DFT results

According to r2SCAN+rVV10 shifted to the HSE06 gap, Li$_{3}$AsO$_{4}$·8H$_{2}$O (P1) has an onset of direct absorption at 1 per μm of 7.18 eV, a calculated onset above band gap of 0.70 eV, an onset of direct absorption at 10 per μm of 7.55 eV, a direct absorption at 589 nm of 0.00 per μm and an efficiency of an ideal solar cell 0.5 μm thick by direct absorption of 0.0 %.

According to r2SCAN, Ti2RuIr (P4/mmm) has a nearest neighbours (Ti–Ru) of 2.66 Å and a nearest neighbours (Ti–Ir) of 2.68 Å.

According to r2SCAN, NbNi$_{2}$Pd (Pmmn) has a resistivity times mean free path along worst axis of 23.4 ×10⁻¹⁶ Ω m².

At the r2SCAN level, Sc$_{2}$Ni$_{3}$CuSi$_{4}$ (P$\bar{4}$m2) shows a bulk modulus of 154 GPa.

At the r2SCAN+rVV10 level, C32H32Br2N4Pd (P-1) shows an electrons per atom (filled shells, C 2p) of 2.8, a band centre from the valence band top (filled shells, C 2p) of -4.99 eV, an electrons per atom (filled shells, Br 4p) of 5.5 and a band centre from the valence band top (filled shells, Br 4p) of -1.54 eV.

According to r2SCAN+U shifted to the HSE06 gap, ZnV$_{3}$O(PO$_{4}$)$_{3}$ (P2$_{1}$/m) has a calculated onset above band gap of 0.86 eV, an onset of direct absorption at 10 per μm of 5.18 eV, a direct absorption at 589 nm of 0.00 per μm and an efficiency of an ideal solar cell 0.5 μm thick by direct absorption of 3.4 %.

At the r2SCAN level, FeIr$_{6}$Ga$_{5}$ (Immm) shows a states at Fermi level with spin-orbit coupling of 0.31 per eV per atom.

At the r2SCAN level, Pt$_{5}$Zn$_{6}$ (Immm) shows an interband ε2 (3 eV) of 9.9 and an interband ε2 (5 eV) of 6.6.

According to r2SCAN, Sr$_{3}$Ca$_{12}$Ag (P4/mmm) has a field gradient Vzz (Ag) of 2.82 ×10²¹ V/m² and a field gradient's asymmetry (Ag) of 0.00.

At the r2SCAN+rVV10 shifted to the HSE06 gap level, SrSc$_{2}$Te$_{4}$ (Cmcm) shows a calculated onset above band gap of 0.70 eV, an onset of direct absorption at 10 per μm of 2.22 eV, a direct absorption at 589 nm of 6.3 per μm and an efficiency of an ideal solar cell 0.5 μm thick by direct absorption of 12.6 %.

At the r2SCAN level, LaAu (Cmcm) shows a nearest neighbours (Au–Au) of 3.14 Å and a nearest neighbours (La–Au) of 3.17 Å.

At the r2SCAN level, La2RhSi3 (Fmmm) shows a states at the Fermi level of 0.25 per eV per atom.